Relaxed structures from a DFT study of AlCl adsorbed on Al/Rh-terminated RhAl(110) precovered with 7.9 P per nm²

They can include metastable forms and reference structures, such as a clean host or a free molecule. Learned potentials proposed many of the starting structures, and made any amorphous part.

A slab (Al33ClP8Rh32), relaxed in rev-vdW-DF2 with the first 32 atoms held:
74
Lattice="10.3569 0 0 -3.4523 9.7646 0 0 0 22.5" pbc="T T F"
Rh 0.863 1.221 6
Al 3.452 1.221 6
Rh 6.042 1.221 6
Al 8.631 1.221 6
Al 0 3.662 6
Rh 2.589 3.662 6
Al 5.178 3.662 6
Rh 7.768 3.662 6
Rh -0.863 6.103 6
Al 1.726 6.103 6
Rh 4.315 6.103 6
Al 6.905 6.103 6
Al -1.726 8.544 6
Rh 0.863 8.544 6
Al 3.452 8.544 6
Rh 6.042 8.544 6
Al 0 0 8.114
Rh 2.589 0 8.114
Al 5.178 0 8.114
Rh 7.768 0 8.114
Rh -0.863 2.441 8.114
Al 1.726 2.441 8.114
Rh 4.315 2.441 8.114
Al 6.905 2.441 8.114
Al -1.726 4.882 8.114
Rh 0.863 4.882 8.114
Al 3.452 4.882 8.114
Rh 6.042 4.882 8.114
Rh -2.589 7.324 8.114
Al 0 7.324 8.114
Rh 2.589 7.324 8.114
Al 5.179 7.324 8.114
Rh 0.862 1.222 10.203
Al 3.457 1.223 10.242
Rh 6.043 1.223 10.221
Al -0.008 3.658 10.246
Rh 2.579 3.664 10.199
Al 5.173 3.666 10.233
Rh 7.766 3.659 10.221
Rh -0.864 6.092 10.192
Al 1.715 6.111 10.233
Rh 4.31 6.112 10.199
Al 6.904 6.098 10.242
Al -1.717 8.538 10.222
Rh 0.873 8.549 10.192
Rh 6.04 8.545 10.203
Al 3.453 8.553 10.246
Al 8.631 1.221 10.259
Rh 4.331 2.463 12.312
Rh 0.819 4.931 12.3
Al 3.419 4.907 12.313
Rh 6.026 4.861 12.312
Rh -2.513 7.293 12.279
Rh 2.529 7.349 12.3
Rh -0.809 9.703 12.279
Al -3.435 9.753 12.334
Rh 7.755 0.025 12.351
Al 1.726 2.433 12.374
Rh 9.466 2.445 12.351
Al 6.882 2.458 12.411
Al 0.007 7.318 12.416
Al 5.186 7.327 12.374
Al 5.184 0.02 12.453
Al 8.614 4.87 12.453
P 1.658 0.195 14.412
P 7.274 8.137 14.412
Al 8.498 1.315 14.476
P 0.434 2.052 14.511
P 3.706 3.322 14.453
P 1.812 4.661 14.453
P 5.008 5.165 14.453
P 3.115 6.504 14.454
P 5.116 8.672 14.511
Cl 7.131 2.283 15.806

A slab (Al33ClP8Rh32), relaxed in rev-vdW-DF2 with the first 32 atoms held:
74
Lattice="10.3569 0 0 -3.4523 9.7646 0 0 0 22.5" pbc="T T F"
Rh 0.863 1.221 6
Al 3.452 1.221 6
Rh 6.042 1.221 6
Al 8.631 1.221 6
Al 0 3.662 6
Rh 2.589 3.662 6
Al 5.178 3.662 6
Rh 7.768 3.662 6
Rh -0.863 6.103 6
Al 1.726 6.103 6
Rh 4.315 6.103 6
Al 6.905 6.103 6
Al -1.726 8.544 6
Rh 0.863 8.544 6
Al 3.452 8.544 6
Rh 6.042 8.544 6
Al 0 0 8.114
Rh 2.589 0 8.114
Al 5.178 0 8.114
Rh 7.768 0 8.114
Rh -0.863 2.441 8.114
Al 1.726 2.441 8.114
Rh 4.315 2.441 8.114
Al 6.905 2.441 8.114
Al -1.726 4.882 8.114
Rh 0.863 4.882 8.114
Al 3.452 4.882 8.114
Rh 6.042 4.882 8.114
Rh -2.589 7.324 8.114
Al 0 7.324 8.114
Rh 2.589 7.324 8.114
Al 5.179 7.324 8.114
Rh 0.85 1.222 10.188
Al 3.468 1.21 10.245
Rh 6.046 1.216 10.228
Al 8.622 1.221 10.246
Rh 2.583 3.674 10.188
Al 5.183 3.654 10.229
Rh 7.78 3.652 10.233
Rh -0.85 6.095 10.233
Al 1.723 6.111 10.245
Rh 4.303 6.106 10.175
Al 6.905 6.103 10.235
Al -1.717 8.543 10.229
Rh 0.869 8.541 10.228
Rh 6.035 8.555 10.175
Al -0.002 3.663 10.255
Al 3.442 8.552 10.268
Al 1.778 2.404 12.236
Rh 4.362 2.448 12.334
Al 3.469 4.881 12.296
Rh 6.022 4.855 12.3
Al 5.175 7.326 12.254
Rh -2.57 7.351 12.3
Al -3.445 9.749 12.296
Rh -0.853 9.718 12.333
Rh 7.781 0.05 12.371
Rh -0.857 2.443 12.406
Al 6.908 2.449 12.44
Rh 0.864 4.876 12.406
Al 8.568 4.927 12.367
Al -0.006 7.318 12.44
Rh 2.547 7.294 12.371
Al 1.735 9.759 12.462
P 1.68 0.144 14.507
P -0.183 1.491 14.539
P 3.877 3.252 14.507
Al -0.321 3.89 14.505
P 1.986 4.56 14.539
P 5.064 5.17 14.471
P 3.108 6.505 14.536
P 7.172 8.151 14.471
P 5.261 9.55 14.536
Cl -1.618 4.808 15.913

A slab (Al32P8Rh32), relaxed in rev-vdW-DF2 with the first 32 atoms held:
72
Lattice="10.3569 0 0 -3.4523 9.7646 0 0 0 22.5" pbc="T T F"
Rh 0.863 1.221 6
Al 3.452 1.221 6
Rh 6.042 1.221 6
Al 8.631 1.221 6
Al 0 3.662 6
Rh 2.589 3.662 6
Al 5.178 3.662 6
Rh 7.768 3.662 6
Rh -0.863 6.103 6
Al 1.726 6.103 6
Rh 4.315 6.103 6
Al 6.905 6.103 6
Al -1.726 8.544 6
Rh 0.863 8.544 6
Al 3.452 8.544 6
Rh 6.042 8.544 6
Al 0 0 8.114
Rh 2.589 0 8.114
Al 5.178 0 8.114
Rh 7.768 0 8.114
Rh -0.863 2.441 8.114
Al 1.726 2.441 8.114
Rh 4.315 2.441 8.114
Al 6.905 2.441 8.114
Al -1.726 4.882 8.114
Rh 0.863 4.882 8.114
Al 3.452 4.882 8.114
Rh 6.042 4.882 8.114
Rh -2.589 7.324 8.114
Al 0 7.324 8.114
Rh 2.589 7.324 8.114
Al 5.179 7.324 8.114
Rh 0.863 1.22 10.19
Rh 6.042 1.221 10.213
Al -0.004 3.665 10.235
Rh 2.589 3.662 10.19
Al 5.182 3.659 10.235
Rh 7.768 3.662 10.213
Rh -0.863 6.103 10.213
Rh 4.315 6.103 10.19
Al -1.722 8.541 10.235
Rh 0.863 8.544 10.213
Al 3.449 8.547 10.235
Rh 6.042 8.544 10.19
Al 3.461 1.214 10.255
Al 8.622 1.227 10.255
Al 1.718 6.109 10.255
Al 6.913 6.097 10.255
Al 10.32 0.027 12.31
Al 1.765 2.414 12.309
Rh -0.873 2.496 12.319
Rh 4.37 2.451 12.318
Rh 6.051 4.827 12.318
Rh 0.808 4.873 12.319
Al 3.414 4.91 12.308
Rh -2.533 7.332 12.319
Al 5.217 7.296 12.309
Rh 2.58 7.379 12.319
Rh -0.852 9.709 12.319
Rh 4.26 9.756 12.319
Al 5.15 0.021 12.457
Al 6.934 2.421 12.457
Al 8.602 4.902 12.457
Al 0.029 7.303 12.457
P 1.549 0.298 14.433
P 0.178 2.143 14.433
P 3.688 3.323 14.433
P 1.491 4.001 14.432
P 5.002 5.181 14.433
P 3.63 7.026 14.432
P 7.14 8.205 14.433
P 4.944 8.883 14.433
